Relaxed structures from a DFT study of MoOCl4 adsorbed on Mo(110) precovered with 3.6 C2H5 per nm²

They can include metastable forms and reference structures, such as a clean host or a free molecule. Learned potentials proposed many of the starting structures, and made any amorphous part.

A slab (C8Cl4H20Mo65O), relaxed in rev-vdW-DF2 with the first 32 atoms held:
98
Lattice="10.9074 0 0 -3.6358 10.2836 0 0 0 25" pbc="T T F"
Mo 0 0 6
Mo 2.727 0 6
Mo 5.454 0 6
Mo 8.181 0 6
Mo -0.909 2.571 6
Mo 1.818 2.571 6
Mo 4.545 2.571 6
Mo 7.272 2.571 6
Mo -1.818 5.142 6
Mo 0.909 5.142 6
Mo 3.636 5.142 6
Mo 6.363 5.142 6
Mo -2.727 7.713 6
Mo 0 7.713 6
Mo 2.727 7.713 6
Mo 5.454 7.713 6
Mo 0.909 1.285 8.226
Mo 3.636 1.285 8.226
Mo 6.363 1.285 8.226
Mo 9.089 1.285 8.226
Mo 0 3.856 8.226
Mo 2.727 3.856 8.226
Mo 5.454 3.856 8.226
Mo 8.181 3.856 8.226
Mo -0.909 6.427 8.226
Mo 1.818 6.427 8.226
Mo 4.545 6.427 8.226
Mo 7.272 6.427 8.226
Mo -1.818 8.998 8.226
Mo 0.909 8.998 8.226
Mo 3.636 8.998 8.226
Mo 6.363 8.998 8.226
Mo 7.299 2.564 10.436
Mo 6.365 5.103 10.417
Mo -0.887 10.282 10.442
Mo 1.819 2.561 10.457
Mo 4.566 2.559 10.46
Mo 9.982 2.576 10.483
Mo 0.889 5.16 10.469
Mo 3.622 5.155 10.46
Mo 9.077 5.15 10.496
Mo -2.73 7.718 10.473
Mo -0.001 7.711 10.482
Mo 2.723 7.723 10.462
Mo 5.437 7.716 10.456
Mo -3.625 10.282 10.487
Mo 1.826 10.279 10.47
Mo 4.553 10.259 10.474
Mo 2.729 3.86 12.549
Mo 7.194 6.403 12.534
Mo 6.4 1.22 12.595
Mo 0.932 1.303 12.598
Mo 5.515 3.742 12.576
Mo 0.12 3.831 12.616
Mo 4.518 6.459 12.57
Mo 0.942 9.014 12.623
Mo 3.614 1.351 12.658
Mo 9.118 1.364 12.659
Mo 1.753 6.398 12.729
Mo 3.663 8.99 12.707
Mo -1.747 9.065 12.676
Mo 6.448 9.081 12.727
Mo 8.168 3.768 12.777
Mo -0.959 6.433 12.753
O 8.446 5.512 13.93
C 3.922 3.077 14.353
C 2.491 9.87 14.418
C 0.426 5.552 14.465
H 4.911 3.539 14.643
H 2.553 6.403 14.606
H 4.331 8.568 14.601
H 6.12 0.686 14.67
H 3.722 0.83 14.661
H 9.166 1.584 14.739
C 8.867 2.679 14.686
H 3.172 3.854 14.676
H 0.382 4.437 14.659
Mo 7.978 7.461 14.671
H 1.484 9.51 14.74
Cl 5.701 6.236 14.833
H -1.122 3.177 15.041
H -0.49 5.951 14.956
Cl -0.956 8.854 15.043
C 3.703 1.828 15.205
C 1.618 6.122 15.227
C 3.562 9.162 15.223
Cl 6.8 9.523 15.216
H 6.839 2.398 15.506
H 2.721 1.839 15.697
C 7.788 2.893 15.76
H 1.332 7.036 15.766
H 4.197 9.855 15.787
H 7.585 3.965 15.902
H 2.046 5.398 15.938
H 3.153 8.396 15.896
H 4.493 1.7 15.963
H 8.127 2.499 16.735
Cl 8.34 6.638 16.902
